DFT results

Nb<sub>4</sub>Mo<sub>2</sub>Si<sub>3</sub>Ge [Immm, no. 71] by r2SCAN+D3(BJ) → electronic density of states near the Fermi level (within about 0.4 eV) 0.575 states/eV per atom, ΔE vs. Amm2 order -0.901 meV/atom
EuCo<sub>4</sub>P<sub>3</sub> (europium cobalt phosphide) [P4/mmm, no. 123] by LDA+U → electronic density of states near the Fermi level (within about 0.2 eV) 0.483 states/eV per atom, spin polarization ratio near the Fermi energy 10.11 %, largest single-site spin moment (m<sub>max</sub>) 6.698 μ_B
TiAu8 [I4/mmm] by EAM (force field) → bulk modulus 156 GPa
Hf<sub>6</sub>SnSi (hafnium tin silicide) [Pm-3, no. 200], using the Hf<sub>6</sub>WSi cell parameters by r2SCAN meta-GGA → calculated E<sub>gap</sub> 0.00 eV
AgCr<sub>4</sub>MnSe<sub>8</sub> (silver chromium manganese selenide) [F-43m, no. 216], -2.4% (001) biaxial strain by r2SCAN meta-GGA → magnetic moment 1.14 μ_B/atom
Li<sub>2</sub>TiF<sub>6</sub> (lithium hexafluorotitanate) [P4<sub>2</sub>/mnm, no. 136] by DFT (PBEsol) → hole conductivity effective mass (directional harmonic mean) 3.585 mₑ
NbW<sub>3</sub>Se<sub>5</sub>Te<sub>3</sub> [P3m1, no. 156] by r2SCAN+rVV10 → electronic density of states near the Fermi level (within about 0.4 eV) 0.243 states/eV per atom
intermetallic Sc<sub>3</sub>Rh<sub>2</sub>Pt [P4/mmm, no. 123] by DFT (PBEsol) → bulk modulus 152 GPa
Hf<sub>2</sub>ZrSe<sub>4</sub>Te<sub>2</sub> [P-3m1, no. 164], +0.5% (0001) biaxial strain by r2SCAN+D3(BJ) → V/N 27.3 Å^3/atom
Ag<sub>2</sub>GeS<sub>3</sub> [Cc, no. 9], +1.5% (001) biaxial strain by DFT (PBEsol) (remark: doubtful: the gap is so narrow that the bands may be inverted) → electron effective mass 0.08 mₑ
BaAg<sub>2</sub>SiS<sub>3</sub>Se [P1, no. 1] by SG4 → hole conductivity effective mass (directional harmonic mean) 0.374 mₑ
BaLuAgS3 [Cmcm], +1% biaxial strain in the (001) plane by r2SCAN meta-GGA → hole conductivity effective mass (directional harmonic mean) 0.611 mₑ, E<sub>strain</sub> 1.564 meV/atom, mean in-plane stress (negative in compression) 1.179 GPa
K2Na2PoTe [P4/nmm] by PET-MAD-S 1.6+D3(BJ) (machine-learned potential) → C<sub>44</sub> 9.11 GPa, ν<sub>H</sub> 0.267, polycrystalline longitudinal sound velocity 2.963 km/s, aggregate shear-wave velocity V<sub>S</sub> 1.670 km/s, θ<sub>D</sub>^el 170.0 K
intermetallic Mg<sub>3</sub>Ni<sub>2</sub>PdGa<sub>3</sub> [P-6, no. 174], uniaxial [11-20] strain of -1% by vdW-DF → electronic density of states near the Fermi level (within about 0.2 eV) 0.430 states/eV per atom
Pb<sub>4</sub>CdSe<sub>5</sub> (lead cadmium selenide) [I4/mmm, no. 139] by revTPSS → electron effective mass 0.20 mₑ
BiO2 [C2/c], +1% biaxial strain in the (001) plane by r2SCAN meta-GGA → calculated E<sub>gap</sub> 1.49 eV; vs expt.: unstrained BiO2 (monoclinic, C2/c): optical gap 2.0 eV (powder, UV-Vis diffuse reflectance)
Ag<sub>6</sub>PO<sub>5</sub>Br [F-43m, no. 216] by MACE-MPA-0 (machine-learned potential) → formation energy -0.77 eV per atom
Al<sub>4</sub>NP<sub>2</sub>As [Pmm2, no. 25] by r2SCAN meta-GGA → V/N 17.9 Å^3/atom
intermetallic CoPt<sub>2</sub>Cu<sub>2</sub> [P-3m1, no. 164], uniaxial [0001] strain of -1.2% by EAM (force field) → V/N 12.5 Å^3/atom
intermetallic PtCuSn<sub>6</sub> [R-3, no. 148] by r2SCAN meta-GGA → formation energy -0.02 eV per atom
intermetallic LaPd<sub>4</sub>Ag [F-43m, no. 216] by PET-OMat-S (machine-learned potential) → wavenumber of the lowest-lying optical phonon at the Brillouin zone centre (negative if imaginary) 23.69 1/cm
Si9C7 [P3m1] by TM → electronic density of states near the Fermi level (within about 0.4 eV) 0.199 states/eV per atom
intermetallic LuIn<sub>2</sub> [P6/mmm, no. 191] by DFT (PBEsol) → highest Γ-point phonon frequency of the simulation cell 170.1 1/cm
In<sub>2</sub>PbMo<sub>2</sub>O<sub>8</sub> (indium lead molybdenum oxide) [R-3m, no. 166] by AM05 → calculated direct band gap 2.276 eV
TaMo<sub>3</sub>S<sub>8</sub> (tantalum molybdenum sulfide) [Imm2, no. 44], pressurized to 3 GPa by optB88-vdW → electronic density of states near the Fermi level (within about 0.4 eV) 0.271 states/eV per atom
Sr2ScNbO6 [Fm-3m] by SCAN+rVV10 → hole conductivity effective mass (directional harmonic mean) 1.290 mₑ
Mn<sub>2</sub>InGe (manganese indium germanide) [P4/mmm, no. 123] by PET-OMat-S (machine-learned potential) → Hill shear modulus 18.30 GPa, E<sub>Hill</sub> 50.95 GPa, C<sub>11</sub> 140.8 GPa, C<sub>12</sub> 62.16 GPa, C<sub>13</sub> 66.88 GPa, C<sub>33</sub> 75.92 GPa
FrAg<sub>2</sub>CuS<sub>2</sub> (francium silver copper sulfide) [C2/m, no. 12] by PET-MAD-S 1.6 (machine-learned potential) (remark: doubtful: it relaxed to a cell whose proportions differ from the given one's by over 8%; without LO-TO splitting) → highest optical phonon frequency at Γ 379 1/cm
RaAgSF [P4/nmm] by DFT (PBEsol) → C<sub>33</sub> 75.28 GPa, C<sub>44</sub> 32.85 GPa, ν<sub>H</sub> 0.308, polycrystalline longitudinal sound velocity 3.539 km/s, aggregate shear-wave velocity V<sub>S</sub> 1.863 km/s, θ<sub>D</sub>^el 223.4 K
BaTaCoO6 [P312], spins parallel by N12 → largest single-site spin moment (m<sub>max</sub>) 1.066 μ_B
UReB3 [P63/mmc], +1.6% uniaxial strain along [11-20] by MACE-MPA-0 (machine-learned potential) → wavenumber of the lowest-lying optical phonon at the Brillouin zone centre (negative if imaginary) 106.0 1/cm
TeAsI [P2<sub>1</sub>/m, no. 11], +1.2% (100) biaxial strain by HSE06+D3 → calculated direct band gap 1.324 eV, hole conductivity effective mass (directional harmonic mean) 0.913 mₑ, E<sub>strain</sub> 1.346 meV/atom, mean in-plane stress (negative in compression) 0.555 GPa